compound  system  functional  remark  result
H_O in the Pt(111)–m-HfO₂(010)–Pt(111) capacitor stack  mixed Hf/Pt site (2 Hf, 1 Pt), 1.7 Å from the electrode's outermost plane at interface 1, 9.4×10¹³ cm⁻²  PBEsol  one site in one model  Bader charge transfer from defect to electrode, in electrons gained by the electrode 0.67; q_B(H), the net Bader charge -0.14 e
interstitial O in a stack of monoclinic HfO2(010) between W(110) electrodes with 5.6 more O per nm²  1.3 Å from the outermost electrode layer at interface 2, areal density 9.4×10¹³ cm⁻²  r²SCAN  one site in one model  Bader charge transfer from defect to electrode, in electrons gained by the electrode -1.07; minimum bond length at the O atom (O–W bond) 2.07 Å; q_B(O), the net Bader charge -1.27 e
Mg_Hf defect in an MIM stack of orthorhombic Hf₀.₅Zr₀.₅O₂ between TiN(111) electrodes with an excess of 5.6 O/nm²  site 3.0 Å from the electrode's outer plane (interface 1), 7 O neighbours, 6.3×10¹³ /cm²  HSE06  one site in one model; run without spin  Bader charge transfer from defect to electrode, in electrons gained by the electrode -0.85; q_B(Mg), the net Bader charge 1.76 e
La_Hf in the Ti₃AlC(001)/m-HfO₂(001)/Ti₃AlC(001) stack  site 2.8 Å from the electrode's outer plane (interface 1), 6 O neighbours, 7.5×10¹³ /cm²  LAK  one site in one model  Bader charge transfer from defect to electrode, in electrons gained by the electrode -0.07; q_B(La), the net Bader charge 2.09 e
substitutional N_O in the TiN(001)-electrode/a-HfO₂/TiN(001)-electrode stack  mixed Hf/Ti site (2 Hf, 1 Ti), 2.4 Å from the electrode's outermost plane at interface 1, 8.6×10¹³ cm⁻²  r²SCAN  one site in one model; includes another atom's leaving its site  Bader charge transfer from defect to electrode, in electrons gained by the electrode -0.40; minimum bond length at the N atom (N–Hf bond) 2.01 Å; q_B(N), the net Bader charge -1.73 e
interstitial-type O defect in an electrode/dielectric/electrode stack of TaN(001) and amorphous HfO₂ with 4.8 more O per square nanometre  1.9 Å from the outermost electrode layer at interface 2, areal density 8.0×10¹³ cm⁻²  r²SCAN  one site in one model  Bader charge transfer from defect to electrode, in electrons gained by the electrode -1.12; minimum bond length at the O atom (O–Ta bond) 2.02 Å; q_B(O), the net Bader charge -1.27 e
interstitial F in a stack of amorphous SiO2 between TiN(001) electrodes with 1.7 more O per nm²  2.0 Å from the electrode's outer plane at interface 1, 8.6×10¹³ per cm²  PBEsol  one site in one model  Bader charge transfer from defect to electrode, in electrons gained by the electrode -0.68; q_B(F), the net Bader charge -0.82 e
an O vacancy in a stack of amorphous Al2O3 between Ru(0001) electrodes  2.1 Å from the electrode's outer plane at interface 1, at a site bonded to 2 Al + 1 Ru, 10.5×10¹³ per cm²  r²SCAN  one site in one model  Bader charge transfer from defect to electrode, in electrons gained by the electrode 1.17; shortest Al-Ru distance across the vacancy 2.54 Å